At the DFT-HSE06 level, Hf2InPt2Sb in I-42d, No. 122 shows a calculated band-gap energy of 1.18 eV. At the ensemble Monte Carlo (on r2SCAN's valleys corrected by HSE06) level, 3C-SiC in F-43m (bands: hse06, direction: fastest, kelvin: 300, field: 100, length: 50) shows an electron drift mobility in the field direction from Monte Carlo simulation of 2900 cm²/(V s). According to r2SCAN+rVV10, NaO6SbTe in P321, No. 150 has a B0 of 121 GPa. According to r2SCAN+D4, GaGeSe in P3m1, No. 156 has a modulus of rigidity of 23 GPa and a Young's modulus (Y) of 58 GPa. At the r2SCANh level, In2Al3As5 in Cmc21 shows an ε(0) of 11.2. According to DFT-HSE06, Cs4SiTe4 in P-43n, No. 218 has a calculated smallest valence-to-conduction band separation at the same k-point of 2.82 eV. At the r2SCAN0 level, O6ScY3 in Ia-3, No. 206 shows an electronic part of the relative permittivity (εel) of 3.50, a frequency of the softest optical mode at the Brillouin-zone center of 129 cm⁻¹ and a highest zone-centre vibrational frequency including the LO shift of 659 cm⁻¹. According to DFT-r2SCAN, Au6LuSb8Sc5 in I-4, No. 82 has a formation energy of -0.70 eV atom⁻¹. At the DFT-HSE06 level, LiGe2Br5 in Cm shows an ω_max(Γ) in HSE06 without LO-TO splitting of 302 cm⁻¹. At the DFT-HSE06 level, GaO3Sc in P63/mmc, No. 194 shows a calculated band-gap energy of 4.70 eV. According to r2SCAN's bands fitted to HSE06's (with spin-orbit coupling), AgNTeTh in P4/nmm, No. 129 (temperature: 600, bands: hse06, carriers: holes, doping: 19) has a band gap used in the calculation (HSE06 with spin-orbit coupling) of 1.71 eV. At the DFT-r2SCAN level, HfO5Y2 in Cmcm, No. 63 shows a highest principal lattice thermal conductivity (LTC) at 300 K from an r2SCAN phonon BTE calculation of 11.71 W/(m K) and a phonon thermal conductivity divided by linear expansion coefficient at 300 K from r2SCAN of 2.41 MW/m. According to DFT-HSE06, CrH2O4V in C2/m, No. 12 has a calculated band-gap energy of 2.89 eV. At the r2SCAN+rVV10 level, CaGeTe2 in R-3m shows a calculated smallest valence-to-conduction band separation at the same k-point of 1.75 eV. According to DFT-HSE06, marcasite iron ditelluride has a calculated smallest valence-to-conduction band separation at the same k-point of 1.47 eV. According to DFT-r2SCAN, an Al2Co(3 3 1) slab in Fm-3m, No. 225 (no spin) has a vacuum work function of 4.43 eV.